DFT results

| Formula | Case | Theory | Remark | Result |
|---|---|---|---|---|
| wurtzite Al0.67Sc0.33N(0001) sandwiched between short-circuited Ru(0001) electrodes | 8 cation planes thick, ordered alloy with zigzag chains of the rarer cation, hcp Ru strained to fit the film, abrupt single-domain model, with 2/3 N added for each outermost cation at its top interface, at the bottom electrode | PBEsol on r²SCAN+rVV10 geometries | the same calculation in r2SCAN+rVV10 missed its lab check; includes any change in the interface's bonding | change in electron barrier height on polarisation reversal (pointing away from the electrode minus towards it) -0.18 eV |
| polar Pca2_1 Hf0.5Zr0.5O2(001) slab between the (110) faces of two molybdenum electrodes shorted together | 8 cation planes thick, ordered alloy, bcc Mo strained to fit the film, abrupt single-domain model, polarization counted from cubic fluorite, with Mo in place of all the outermost cations and 1 O added for each outermost cation at its top interface, at the top electrode | PBEsol with a finer k-mesh on r²SCAN+rVV10 geometries | the same calculation in r2SCAN+rVV10 missed its lab check; sensitive to spin; includes any change in the interface's bonding | change in electron barrier height on polarisation reversal (pointing away from the electrode minus towards it) 0.33 eV |
| t-PbZr0.5Ti0.5O3(001) (space group P4mm) between TiN(001) electrodes in short circuit | 16 cation planes thick, ending in (Zr,Ti)O2 below and PbO above, ordered alloy, rock-salt TiN strained to fit the film, abrupt single-domain model, at the top electrode | RPBE on r²SCAN+rVV10 geometries | the same calculation in r2SCAN+rVV10 missed its lab check; the electrode is strained by up to 5.5%; sensitive to spin; a band edge may be pinned at the Fermi level; carriers spilled into the film in r2SCAN+rVV10, so barriers and fields reflect a pinned band edge, not the interface; electrons in the film probably pin an interface's barrier; includes any change in the interface's bonding | change in electron barrier height on polarisation reversal (pointing away from the electrode minus towards it) -0.20 eV |
| a shorted capacitor of tetragonal (P4mm) PbZr0.5Ti0.5O3 (001) between Co-ended CoAl(001) electrodes | 16 cation planes thick, ending in (Zr,Ti)O2 below and PbO above, ordered alloy, CsCl-type CoAl strained to fit the film, abrupt single-domain model, at the bottom electrode | RPBE on r²SCAN+rVV10 geometries | the same calculation in r2SCAN+rVV10 missed its lab check; sensitive to spin; a band edge may be pinned at the Fermi level; a band edge is near the Fermi level in r2SCAN+rVV10, so carriers may spill into the film; includes any change in the interface's bonding | change in electron barrier height on polarisation reversal (pointing away from the electrode minus towards it) 1.15 eV |
| wurtzite Al0.75Y0.25N(0001) sandwiched between short-circuited Zr-terminated ZrB2(0001) electrodes | thickness 8 cation layers, zigzag-chain ordering of the minority cation, ZrB2 in the AlB2 structure strained to the film's in-plane lattice, single domain, abrupt interfaces | RPBE on r²SCAN+rVV10 geometries | the same calculation in r2SCAN+rVV10 missed its lab check; the electrode is strained by up to 5.6%; carriers spilled into the film in r2SCAN+rVV10, so barriers and fields reflect a pinned band edge, not the interface; includes any change in the interface's bonding | change in electron barrier height on polarisation reversal (pointing away from the electrode minus towards it) -2.00 eV |
| short-circuited VN(111)/ZrO2(001)/VN(111) capacitor with a polar Pca2_1 film and N-terminated electrodes | abrupt monodomain MFM stack, ferroelectric of 8 cation layers, rs-VN strained to its lattice, P with respect to cubic fluorite | PBEsol with a finer k-mesh on r²SCAN+rVV10 geometries | the same calculation in r2SCAN+rVV10 missed its lab check; the electrode is strained by up to 5.0%; an electrode reconstructed; includes any change in the interface's bonding | change in electron barrier height on polarisation reversal (pointing away from the electrode minus towards it) -0.84 eV |
| short-circuited CoSi2(001)/Hf0.5Zr0.5O2(001)/CoSi2(001) capacitor with a ferroelectric Pca2_1 film and Si-terminated electrodes | 8 cation planes thick, ordered alloy, fluorite-type CoSi2 strained to fit the film, abrupt single-domain model, polarization counted from cubic fluorite, with 1/2 F added for each outermost cation at its top interface, at the bottom electrode | RPBE on r²SCAN+rVV10 geometries | the same calculation in r2SCAN+rVV10 missed its lab check; the electrode is strained by up to 5.1%; an electrode reconstructed; includes any change in the interface's bonding | change in electron barrier height on polarisation reversal (pointing away from the electrode minus towards it) -0.05 eV |
| t-PbTiO3(001) (space group P4mm) between VN(001) electrodes in short circuit | 16 cation planes thick, ending in TiO2 below and PbO above, rock-salt VN strained to fit the film, abrupt single-domain model, at the top electrode | LDA on r²SCAN+rVV10 geometries | the same calculation in r2SCAN+rVV10 missed its lab check; the electrode is strained by up to 5.3%; sensitive to spin; carriers spilled into the film in r2SCAN+rVV10, so barriers and fields reflect a pinned band edge, not the interface; electrons in the film probably pin an interface's barrier; sensitive to the k-mesh; includes any change in the interface's bonding | change in electron barrier height on polarisation reversal (pointing away from the electrode minus towards it) -0.05 eV |
| short-circuited Mo(110)/wurtzite Al0.67Sc0.33N(0001)/Mo(110) capacitor | 8 cation planes thick, ordered alloy with zigzag chains of the rarer cation, bcc Mo strained to fit the film, abrupt single-domain model, with W in place of the metal of the electrode's first plane at its top interface, at the bottom electrode | RPBE on r²SCAN+rVV10 geometries | the same calculation in r2SCAN+rVV10 missed its lab check; includes any change in the interface's bonding | change in electron barrier height on polarisation reversal (pointing away from the electrode minus towards it) -0.33 eV |
| a shorted capacitor of wurtzite ZnO (0001) between Ti-ended TiC(111) electrodes | 8 cation planes thick, rock-salt TiC strained to fit the film, single domain | PBEsol with a finer k-mesh on r²SCAN+rVV10 geometries | the same calculation in r2SCAN+rVV10 missed its lab check; the electrode is strained by up to 5.7%; an interface reacted; sensitive to the k-mesh; a band edge is near the Fermi level in r2SCAN+rVV10, so carriers may spill into the film; includes any change in the interface's bonding | change in electron barrier height on polarisation reversal (pointing away from the electrode minus towards it) -1.42 eV |
| short-circuited TiN(111)/ZrO2(001)/TiN(111) capacitor with a polar Pca2_1 film and Ti-terminated electrodes | 8 cation planes thick, rock-salt TiN strained to fit the film, abrupt single-domain model, polarization counted from cubic fluorite, with 1 O added for each outermost cation at its top interface, at the top electrode | PBEsol on r²SCAN+rVV10 geometries | the same calculation in r2SCAN+rVV10 missed its lab check; includes any change in the interface's bonding | change in electron barrier height on polarisation reversal (pointing away from the electrode minus towards it) 0.11 eV |
| polar Pca2_1 Hf0.5Zr0.5O2(111) slab between the (0001) faces of two ruthenium electrodes shorted together | 6 cation planes thick, ordered alloy, hcp Ru strained to fit the film, abrupt single-domain model, polarization counted from cubic fluorite, with Mo in place of all the outermost cations and 1 O added for each outermost cation at its top interface, at the bottom electrode | LDA on r²SCAN+rVV10 geometries | the same calculation in r2SCAN+rVV10 missed its lab check; rough, as the potential in the film isn't linear; includes any change in the interface's bonding | change in electron barrier height on polarisation reversal (pointing away from the electrode minus towards it) -0.10 eV |
| short-circuited NbN(111)/Hf0.5Zr0.5O2(001)/NbN(111) capacitor with a polar Pca2_1 film and Nb-terminated electrodes | thickness: 8 cation planes, alloy: ordered, electrodes: NbN (B1) strained to the film, model: abrupt single-domain, P reference: cubic fluorite | PBEsol on r²SCAN+rVV10 geometries | the same calculation in r2SCAN+rVV10 missed its lab check; an electrode reconstructed; a band edge may be pinned at the Fermi level; electrons in the film probably pin an interface's barrier; includes any change in the interface's bonding | change in electron barrier height on polarisation reversal (pointing away from the electrode minus towards it) 0.43 eV |
| wurtzite Al0.67Sc0.33N (0001) film on a Mo(110) bottom contact and under an Al(111) top contact, electrodes shorted | 8 cation planes thick, ordered alloy with zigzag chains of the rarer cation, bcc Mo and fcc Al strained to fit the film, abrupt single-domain model, at the bottom electrode | r²SCAN+rVV10 | this method missed its lab check; an electrode reconstructed; includes any change in the interface's bonding | change in electron barrier height on polarisation reversal (pointing away from the electrode minus towards it) -0.44 eV; eff. screening length -0.018 Å |
| a shorted capacitor of polar (Pca21) ZrO2 (111) between Ru(0001) electrodes | 6 cation planes thick, hcp Ru strained to fit the film, abrupt single-domain model, polarization counted from cubic fluorite, with 1 O added for each outermost cation at its top interface, at the bottom electrode | TASK on r²SCAN+rVV10 geometries | the same calculation in r2SCAN+rVV10 missed its lab check; includes any change in the interface's bonding | change in electron barrier height on polarisation reversal (pointing away from the electrode minus towards it) -0.32 eV |
| short-circuited IrO2(100)/Hf0.5Zr0.5O2(001)/IrO2(100) capacitor with a polar Pca2_1 film and O-terminated electrodes | 10 cation planes thick, ordered alloy, rutile IrO2 strained to fit the film, abrupt single-domain model, polarization counted from cubic fluorite | TASK on r²SCAN+rVV10 geometries | the same calculation in r2SCAN+rVV10 missed its lab check; includes any change in the interface's bonding | change in electron barrier height on polarisation reversal (pointing away from the electrode minus towards it) 2.21 eV |